Relaxed structures from a DFT study of the aqueous equilibrium [MoO(OH)3(H2O)] + H3PO4 ⇌ [MoO(H2PO4)(OH)2(H2O)2]; ligand, in any protonation state: phosphate

They can include metastable forms and fragments. Learned potentials proposed many of the starting structures.

A dissolved species (8 H, 1 Mo, 9 O and 1 P atoms, doublet), relaxed in B3LYP-D4 in a continuum of water:
19
pbc="F F F"
Mo -0.898 -0.895 -0.481
O 0.425 -0.742 1.081
P 1.896 -0.325 1.287
O 2.546 -0.861 2.502
O 2.671 -0.671 -0.041
O 1.908 1.289 1.262
O -0.323 1.46 -0.513
O 0.666 -1.036 -1.636
O -2.025 -0.251 -1.909
O -1.388 -2.487 -0.258
O -2.381 -0.049 0.863
H 1.731 1.697 2.128
H 0.375 1.715 0.123
H -1.068 2.059 -0.348
H 0.582 -0.842 -2.585
H 2.036 -0.813 -0.816
H -1.659 -0.182 -2.806
H -3.044 0.55 0.477
H -2.05 0.382 1.671

A dissolved species (6 H, 1 Mo, 8 O and 1 P atoms, doublet), relaxed in B3LYP-D4 in a continuum of water:
16
pbc="F F F"
Mo -1.405 0.418 -0.473
O -0.124 -0.851 0.485
P 1.248 -0.823 1.167
O 2.046 -2.134 0.765
O 0.922 -1.09 2.69
O 2.028 0.425 0.904
O -1.829 1.169 -2.201
O 0.276 1.709 -0.492
O -2.21 -1.207 -1.12
O -2.45 1.07 0.666
H 2.479 -2.097 -0.107
H 1.69 -1.099 3.288
H 1.091 1.365 0.001
H -1.528 2.077 -2.377
H 0.558 2.161 -1.306
H -2.792 -1.093 -1.891

A dissolved species (8 H, 1 Mo, 9 O and 1 P atoms, doublet), relaxed in B3LYP-D4 in a continuum of water:
19
pbc="F F F"
Mo -0.284 -1.388 -0.399
O -0.175 0.461 -1.315
P -0.484 1.893 -0.849
O -0.621 2.844 -2.103
O -1.725 1.999 -0.024
O 0.812 2.428 -0.106
O 1.509 -1.688 -1.042
O -1.282 -2.195 -1.485
O -0.058 -2.614 1.076
O 1.079 0.088 1.239
O -1.787 -0.481 0.84
H 0.152 2.881 -2.695
H 1.14 1.728 0.516
H 1.981 -2.471 -0.713
H 0.745 -3.159 1.12
H 1.959 -0.31 1.342
H 0.698 0.103 2.133
H -1.739 -0.621 1.801
H -1.918 0.501 0.665

A dissolved species (8 H, 1 Mo, 9 O and 1 P atoms, doublet), relaxed in B3LYP-D4 in a continuum of water:
19
pbc="F F F"
Mo 0.125 -1.365 -0.621
O 0.169 0.513 -1.478
P -0.161 1.975 -1.174
O 0.803 2.468 -0.015
O -0.132 2.927 -2.303
O -1.624 1.852 -0.499
O 2.018 -1.467 -0.963
O -0.609 -2.206 -1.877
O 0.359 -2.692 0.771
O 0.973 0.118 1.269
O -1.649 -0.692 0.402
H 0.971 1.732 0.634
H -2.001 2.679 -0.152
H 2.477 -2.21 -0.535
H -0.418 -2.88 1.323
H 1.867 -0.165 1.524
H 0.438 0.038 2.076
H -1.855 0.266 0.268
H -1.751 -0.891 1.349

A dissolved species with 12 outer waters (32 H, 1 Mo, 21 O and 1 P atoms, doublet), relaxed in B3LYP-D4 in a continuum of water:
55
pbc="F F F"
Mo -2.236 -1.017 -0.917
O -0.793 -1.839 0.293
P 0.748 -1.852 0.298
O 1.36 -2.982 1.059
O 1.232 -1.864 -1.208
O 1.142 -0.449 0.905
O -0.87 0.995 -0.232
O -0.883 -1.064 -2.327
O -3.139 0.443 -1.838
O -3.197 -2.365 -1.215
O -3.185 -0.341 0.842
H 2.139 -0.074 0.785
H -0.129 0.694 0.34
H -1.408 1.592 0.311
H -0.968 -0.379 -3.039
H 0.47 -1.526 -1.816
H -2.705 0.755 -2.663
H -3.55 0.586 0.795
H -2.777 -0.497 1.757
O 0.403 -0.254 3.568
H 0.635 -0.194 2.616
H 0.773 -1.137 3.817
O -1.365 1.068 -3.932
H -1.22 1.073 -4.906
H -0.661 1.622 -3.529
O 0.545 2.185 -2.277
H 0.676 3.132 -2.117
H 0.02 1.855 -1.508
O 2.045 1.807 4.364
H 1.519 2.443 4.872
H 1.423 1.069 4.148
O 0.787 -5.593 0.368
H 1.009 -4.662 0.6
H 1.595 -5.943 -0.034
O 3.387 0.532 0.582
H 3.327 1.409 1.048
H 3.323 0.708 -0.39
O -4.095 2.058 0.111
H -3.503 2.802 0.302
H -3.773 1.681 -0.746
O 1.39 -2.809 3.808
H 2.311 -2.873 4.103
H 1.427 -2.921 2.827
O 3.123 2.79 2.045
H 2.491 3.41 1.653
H 2.695 2.478 2.884
O -0.996 0.998 -6.666
H -0.058 1.032 -6.913
H -1.395 1.751 -7.13
O -2.244 -0.803 3.218
H -2.753 -0.328 3.892
H -1.294 -0.568 3.384
O 2.794 0.537 -2.086
H 2.374 -0.327 -1.918
H 2.033 1.156 -2.186

A dissolved species with 12 outer waters (32 H, 1 Mo, 21 O and 1 P atoms, doublet), relaxed in B3LYP-D4 in a continuum of water:
55
pbc="F F F"
Mo -1.849 -0.902 -0.732
O -0.585 -1.609 0.727
P 0.92 -1.922 0.816
O 1.274 -2.863 1.916
O 1.364 -2.453 -0.605
O 1.693 -0.54 0.936
O -0.243 0.946 -0.481
O -0.451 -1.412 -2.056
O -2.631 0.429 -1.907
O -2.891 -2.212 -0.871
O -2.776 0.109 0.845
H 1.695 -0.093 1.849
H 0.528 0.677 0.056
H -0.564 1.803 -0.104
H -0.083 -0.678 -2.604
H 0.714 -2.093 -1.322
H -2.311 0.513 -2.84
H -3.18 0.991 0.643
H -2.397 0.106 1.799
O -1.906 0.19 3.254
H -1.259 -0.503 3.529
H -1.392 1.031 3.274
O 0.124 -1.495 4.175
H 0.746 -0.749 4.04
H 0.415 -2.142 3.5
O 0.671 0.895 -3.112
H 0.467 1.129 -2.181
H 1.648 0.745 -3.161
O 3.896 -1.729 -1.623
H 3.045 -2.003 -1.22
H 4.453 -1.473 -0.872
O -3.581 2.379 -0.358
H -3.337 1.792 -1.123
H -4.488 2.684 -0.504
O 1.635 0.685 3.224
H 2.474 1.076 3.512
H 0.981 1.427 3.163
O 3.55 -2.361 3.427
H 2.748 -2.536 2.884
H 3.265 -1.689 4.063
O -1.678 0.712 -4.474
H -1.949 1.554 -4.869
H -0.757 0.859 -4.155
O -0.389 2.488 3.041
H -0.472 3.21 3.681
H -0.677 2.857 2.169
O -1.196 3.269 0.554
H -2.13 3.146 0.256
H -0.885 4.092 0.148
O 3.345 0.395 -3.276
H 3.886 1.144 -2.982
H 3.574 -0.345 -2.659
O -1.362 -3.378 -3.775
H -1.03 -2.671 -3.175
H -0.664 -3.482 -4.438
